Simulation summary

Crystal, Symmetry, Case, Method, Remark, "Activation energy for Ni-vacancy-mediated diffusion at equilibrium under Ni-rich conditions, referenced to the most stable site [eV]", "Ni-rich equilibrium activation enthalpy of diffusion via V_Al, with its most stable site as the zero of energy [eV]", "Al-rich equilibrium activation enthalpy of diffusion via V_Ni, with its most stable site as the zero of energy [eV]", "Activation energy for Al-vacancy-mediated diffusion at equilibrium under Al-rich conditions, referenced to the most stable site [eV]"
Ni₂Al₃, P3̄m1, "K impurity, rich limits set by the pure elements or spontaneous vacancies, ignoring other compounds", PBEsol on r²SCAN geometries, the same calculation in r2SCAN missed its lab check; this route is in doubt, 4.92, 2.07, 1.05, 3.38